P21/c ZrO$_{2}$ with 18.8% of the cations replaced by Sn (cell and ions relaxed to zero stress, single Zr$_{26}$Sn$_{6}$O$_{64}$ SQS cell) was studied in r2SCAN (remark: not checked against measurements), where its energy relative to the polar Pca21 phase equals -36.8 meV per formula unit.
Within HSE06 on r2SCAN+rVV10 geometries, monoclinic (P21/c) ZrO2 with La on 3.12% of the cation sites, Y on 3.12% of the cation sites and compensating vacancies on 1.56% of the O sites (stress-free, one quasi-random Zr30LaYO63 cell) (remark: not checked against measurements) is found to have an energy relative to the polar Pca21 phase of -44.6 meV per formula unit.
Pb-doped antipolar orthorhombic Pbca HfO$_{2}$ with 3.12% Pb on the cation sites and 1.56% charge-compensating O vacancies on the O sites (cell and ions relaxed to zero stress, single Hf$_{31}$PbO$_{63}$ SQS cell) was studied in PBEsol (remark: not checked against measurements), where its energy relative to the polar Pca21 phase equals -13.1 meV per formula unit.
Within LDA, P21/c Hf$_{0.5}$Zr$_{0.5}$O$_{2}$ co-doped with 6.25% Gd on the cation sublattice and 3.12% F on the anion sublattice (cell and ions relaxed to zero stress, single Hf$_{15}$Zr$_{15}$Gd$_{2}$O$_{62}$F$_{2}$ SQS cell) (remark: not checked against measurements) is found to have an energy relative to the polar Pca21 phase of -33.7 meV per formula unit.